Formula  Space group  Method  Cell volume per atom [A^3/atom]
Mo₄W₃Nb₂  P-3m1, #164  r2SCAN  16.2